{"formula": "monoclinic Ca2FeNbO6", "sg": "P21/c, no. 14", "xc": "r2SCAN", "volume per atom [Å3/atom]": 11.7}